Simulation summary

Zr6N5 (C2/m), (110) surface, 4.6 Å film by r2SCAN → density of states within about 0.2 eV of the Fermi level 0.640 states/eV per atom
Ba2AgSi (R3m, No. 160) by BEEF-vdW → density of states within about 0.2 eV of the Fermi level 0.618 states/eV per atom, mean Fermi velocity 2.838 10⁵ m/s
Sr3InO (P63/mmc) by PBEsol → density of states within about 0.2 eV of the Fermi level 0.766 states/eV per atom, shear modulus (Hill average) 10.53 GPa, Young's modulus (Hill average) 28.63 GPa, elastic constant C11 67.10 GPa, elastic constant C12 23.97 GPa, elastic constant C13 9.87 GPa
Mn2Fe3Ni2 (C2/m, No. 12) by HSE06 (remark: not the ground state) → density of states within about 0.2 eV of the Fermi level 0.273 states/eV per atom, spin polarisation near the Fermi level -25.58 %, largest spin moment on one atom 3.563 μB
NbCo3, (0001)-oriented film, about 14 Å thick, with iridium in place of the outermost cobalt by vdW-DF2 → density of states within about 0.2 eV of the Fermi level 0.996 states/eV per atom
La2AgCu, (110) film, about 8 Å thick, with Mg for the outermost Ag by r2SCAN → density of states within about 0.2 eV of the Fermi level 1.054 states/eV per atom
MnPt6Zn5(010) surface (Cmmm, No. 65), 18.1 Å thick layer by r2SCAN (remark: not the ground state) → density of states within about 0.2 eV of the Fermi level 0.276 states/eV per atom, spin polarisation near the Fermi level -4.75 %, largest spin moment on one atom 4.147 μB
Ti2Al(010) surface (Pnma, No. 62), 9.0 Å thick layer by MS-B86bl → density of states within about 0.2 eV of the Fermi level 1.147 states/eV per atom
Ag2Cu3, (101)-oriented film, ~8 Å thick by SG4 → density of states within about 0.2 eV of the Fermi level 0.348 states/eV per atom
Zr2Ta2WC5(100) surface (C2/m, No. 12), 18.4 Å thick layer by PBEsol → density of states within about 0.2 eV of the Fermi level 0.309 states/eV per atom
AgCu2 (P-3m1), (11-20) surface, 4.0 Å film by PBEsol (remark: doubtful: the k-mesh, or the interpolation on it, may be too coarse) → density of states within about 0.2 eV of the Fermi level 0.306 states/eV per atom
La2Sc2BiSb (I4mm), (100) surface, 9.0 Å film by PBEsol → density of states within about 0.2 eV of the Fermi level 1.554 states/eV per atom
CaScBi2(10-10) surface (R-3m, No. 166), 12.2 Å thick layer by WC (remark: doubtful) → density of states within about 0.2 eV of the Fermi level 0.334 states/eV per atom
Pd3Au3Cu2 (Immm) by HSE06 → density of states within about 0.2 eV of the Fermi level 0.178 states/eV per atom
NiAuIn2 (P-3m1), (10-10) surface, 7.2 Å film by PBEsol (remark: doubtful) → density of states within about 0.2 eV of the Fermi level 0.477 states/eV per atom
TiAl12(001) surface (Im-3, No. 204), 7.6 Å thick layer by r2SCAN → density of states within about 0.2 eV of the Fermi level 0.344 states/eV per atom